Formula  Case  Functional  Remark  ΔBE(Hf 4f7/2) vs. the substrate peak [eV]
amorphous HfO2 with 6.7 OH per nm²  surface Hf atom (bonded to 6 O, and to Cl of the adsorbate; 1.4 Å below the adsorbate-free surface's top heavy atom) beside reacted MoOCl4 (split into Cl3MoO (on O) and Cl (on Hf)), coverage 0.84 per nm²  HSE06 ΔSCF on r2SCAN+rVV10 geometries  its lab check passed, but had no case like this; one small patch, and a learned potential made the glass; other products may be lower; less sure for a transition metal in a compound  0.85